## InAl₄Sb₅ (R3m, no. 160), at a pressure of 3 GPa
r2SCAN+rVV10 results
direction-averaged hole mass m_h (harmonic mean): 0.220 mₑ

## Ge₂Sc₂Te₅ (P3̄m1, no. 164)
rVV10 results
direction-averaged hole mass m_h (harmonic mean): 0.818 mₑ

## Ge₂Ga₂O₅ (P3̄m1, no. 164)
r2SCAN+rVV10 results
direction-averaged hole mass m_h (harmonic mean): 1.144 mₑ

## BaCdAsF (P4/nmm, no. 129), +3% strain along [001], no Poisson relaxation
rev-vdW-DF2 results
direction-averaged hole mass m_h (harmonic mean): 0.346 mₑ
strain energy: 3.694 meV atom⁻¹
stress along the uniaxial loading direction (positive for tension): 1.615 GPa

## GeHf₅N₈ (I4̄, no. 82)
LDA results
direction-averaged hole mass m_h (harmonic mean): 2.217 mₑ

## MgZn₄S₃Se₂ (R3m, no. 160), (0001) biaxial strain, ε = -0.8%
PBEsol results
direction-averaged hole mass m_h (harmonic mean): 0.356 mₑ
strain energy: 1.266 meV atom⁻¹
mean in-plane normal stress in the tension-positive convention: -1.080 GPa

## SnSi4C5 (I-4m2), +1.5% biaxial strain in the (100) plane
GFN1-xTB (tight binding) results
direction-averaged hole mass m_h (harmonic mean): 0.807 mₑ
strain energy: 7.081 meV atom⁻¹
mean in-plane normal stress in the tension-positive convention: 6.346 GPa

## lanarkite (Pb₂SO₅)
SCAN results
remark: doubtful
direction-averaged hole mass m_h (harmonic mean): 1.682 mₑ

## SiGe (P3m1, no. 156)
PBE results
direction-averaged hole mass m_h (harmonic mean): 0.121 mₑ

## SrReH₉ (P6₃/mmc, no. 194)
PBEsol results
direction-averaged hole mass m_h (harmonic mean): 0.577 mₑ

## In₄Al₂P₅Sb (Pm, no. 6), [001] axis strained uniaxially by -1.5%
PBEsol results
direction-averaged hole mass m_h (harmonic mean): 0.181 mₑ
strain energy: 1.905 meV atom⁻¹
stress along the uniaxial loading direction (positive for tension): -1.618 GPa

## Tl₂ZnSnS₄ (C2/m, no. 12)
PBE results
direction-averaged hole mass m_h (harmonic mean): 0.495 mₑ

## GaSe, 2D form
RPBE results
remark: doubtful
direction-averaged hole mass m_h (harmonic mean): 3.670 mₑ

## Cs₂NaBiF₆ (P4/mmm, no. 123)
PBEsol results
direction-averaged hole mass m_h (harmonic mean): 0.549 mₑ

## LaNbO4 (P-4m2)
r2SCAN results
direction-averaged hole mass m_h (harmonic mean): 8.117 mₑ

## Rb4Pd3Ni3S8 (C2), +2% biaxial strain in the (001) plane, other dimensions held
PBEsol results
remark: doubtful
direction-averaged hole mass m_h (harmonic mean): 3.746 mₑ

## InAl₂B₂N₅ (R3m, no. 160)
revPBE results
direction-averaged hole mass m_h (harmonic mean): 0.710 mₑ

## Sr2TiSnO6 (I4/m)
PBEsol results
remark: doubtful
direction-averaged hole mass m_h (harmonic mean): 1.661 mₑ

## Li₂TaNbO₆ (R3, no. 146), (112̄0) biaxial strain, ε = -2.25%
PBEsol results
remark: doubtful
direction-averaged hole mass m_h (harmonic mean): 2.181 mₑ

## H₂HgGeO₄ (Pmc2₁, no. 26)
SCAN results
direction-averaged hole mass m_h (harmonic mean): 1.773 mₑ

## 2H-SiC (P6₃mc, no. 186), +1.6% biaxial strain in (101̄0), no Poisson relaxation
PBE results
direction-averaged hole mass m_h (harmonic mean): 0.651 mₑ
experiment: unstrained SiC (alpha, wurtzite, P63mc): hole mass = 1 m_e (300 K)

## Nb3N5 (Cmcm), +3.6% uniaxial strain along [100]
PBE results
direction-averaged hole mass m_h (harmonic mean): 0.636 mₑ
strain energy: 11.03 meV atom⁻¹
stress along the uniaxial loading direction (positive for tension): 7.880 GPa

## SbSI (Pnma, no. 62), [001] axis strained uniaxially by +2.25%
PBE+D3(BJ) results
direction-averaged hole mass m_h (harmonic mean): 0.565 mₑ
strain energy: 1.003 meV atom⁻¹
stress along the uniaxial loading direction (positive for tension): 0.503 GPa

## BaCaTi₂O₆ (Fm3̄m, no. 225), (111) biaxial strain, ε = -0.75%
vdW-DF-cx results
remark: doubtful: the result may have an error that comes from the set-up or the analysis
direction-averaged hole mass m_h (harmonic mean): 1.175 mₑ